Computed values

Task: estimate the r²SCAN+rVV10 shifted to the HSE06 gap result for monoclinic AgCsPaTe3 (P2_1/m).
Answer: refractive index n (λ → ∞) 2.53, ε_∞ 6.42, n at 589 nm 2.77, birefringence in the long-wavelength limit 0.223, optical birefringence at 589 nm 0.347 and energy at which direct absorption first reaches 1 per micrometre 1.69 eV

Q: What does r²SCAN give for tetragonal Sc5Se4Sn (I4/m)?
A: The interband imaginary permittivity ε″ at 0.5 eV is 22, the interband imaginary permittivity ε″ at 0.75 eV is 6.6, the interband imaginary permittivity ε″ at 1 eV is 3.7, the interband imaginary permittivity ε″ at 1.25 eV is 3.7, the interband imaginary permittivity ε″ at 1.5 eV is 5.2 and the interband imaginary permittivity ε″ at 2 eV is 9.8.

Task: estimate the r²SCAN result for orthorhombic calcium gallate (Pbcm).
Answer: Pugh's ductility index (B/G) 1.41, speed of longitudinal sound waves 5.85 km/s, transverse speed of sound 3.53 km/s, average sound velocity 3.91 km/s, Debye temperature 511 K and amorphous limit of the lattice thermal conductivity 1.4 W m-1 K-1

Q: What does r²SCAN give for orthorhombic Mn2Si5Ta4 (Ibam)?
A: The Mn-site V_zz is -5.22 ×10²¹ V/m², the η_Q(Mn) is 0.72, the magnitude of the Mn quadrupole coupling constant is 41.7 MHz and the frequency of the uppermost Mn NQR line is 11.6 MHz.

Q: What does r²SCAN give for monoclinic C3Mn2Mo4Zn3 (C2/c)?
A: The density of states at the Fermi energy is 0.50 per eV per atom.

Q: What does r²SCAN give for tetragonal NiZn4 (I4/m)?
A: The CIELAB lightness L* is 84, the a* coordinate in CIELAB color space is -1, the colour coordinate b* is 1 and the CIELAB chroma is 1.

Task: estimate the r²SCAN result for NbCrCo (Imma).
Answer: resistivity × MFP, worst axis 12.4 ×10⁻¹⁶ Ω m²

Task: estimate the r²SCAN result for Sr2Mg6Ga3 (P-62m).
Answer: unscreened Drude plasma frequency ħω_p 3.68 eV, lowest of the three principal unscreened plasma energies 2.76 eV, lowest plasmon excitation energy 11.01 eV, plasmonic figure of merit −ε′/ε″ at 633 nm 0.42, total solar absorptance of an opaque surface 35 % and fraction of daylight transmitted by a 10-nm-thick film 33 %

Q: What does r²SCAN+U give for trigonal Br6InLiU (P-31c)?
A: The conduction-band effective mass is 16.00 m_e.

Task: estimate the r²SCAN+rVV10 shifted to the HSE06 gap result for monoclinic lithium yttrium iodide (C2).
Answer: refractive index at 589 nm nearly normal to the ab plane 2.10, 589 nm refractive index along an indicatrix axis inclined at 5° to a 2.11 and refractive index n along [010] at λ = 589 nm 2.11

Task: estimate the r²SCAN+rVV10 result for tetragonal Cl10K3NRe2 (I4/mmm).
Answer: enthalpy of formation -1.46 eV per atom

Q: What does r²SCAN+rVV10 give for SrHfS3 (R-3)?
A: The enthalpy of formation is -2.06 eV per atom.